## Ca1 Ga1 Li1 N2 [P21/c]
PBEsol+D3(BJ) results
calculated bandgap: 2.3 eV

## Bi1 Mg1 Rb1(100) surface [P4/nmm], t_film = 7.4 Å
PBEsol results
IP: 3.5 eV

## Pt3Si [Pnma], As substituting for Si, 1 in 8
r2SCAN+rVV10+SOC results
remark: doubtful: it includes the strain energy of another functional's geometry
substitution energy: 1.9 eV

## Fe3 Ni2 Pd3 [Cmmm]
RPA@PBEsol results
remark: doubtful: it includes the strain energy of another functional's geometry
ΔE_mix vs. Cmmm Fe3Pd5 and Cmmm Fe3Ni5: 23.02 meV atom⁻¹